Computed values

oxygen interstitial near the heterointerface of an amorphous ZrO₂ film on amorphous SiO₂, d = 0.8 Å from interface 1 into a-ZrO₂, bonding: 2 O (q = +2), 3 Zr (q = -2)
functional: r²SCAN
remark: one site in one model; shallow levels aren't counted; the defect moves or rebonds away from this site; its depth differs with its charge
equilibrium trap charge state with E_F at E_v of a-ZrO₂: 2 e
thermodynamically stable charge state for E_F at the a-ZrO₂ CBM: -2 e